Simulation summary

compound & case & functional & remark & highest occupied level of the slab (after the step, with any gaseous product gone, relative to vacuum) [eV] & lowest unoccupied level of the slab (after the step, with any gaseous product gone, relative to vacuum) [eV] & change in the cell's outward dipole (after the step, with any gaseous product gone, from the surface before the step) [e Å] \\
\hline
amorphous SiO$_2$ with 4.1 × 10¹⁴ Si-CH$_3$ groups/cm² & etch step (*O)2Si(CH3)2 + HF(g) → (*O)2SiF(CH3) + CH4(g) (HF replacing CH3), at the Si that starts bonded to O at 1.64, O at 1.65, C at 1.84 and C at 1.85 Å, whose 1.84 Å bond breaks, 1.45 nm² cell & r2SCAN+rVV10 & may include the release of crowding strain; one patch of a glass that a learned potential made; one site of one small amorphous model & -7.56 & -1.12 & 0.01 \\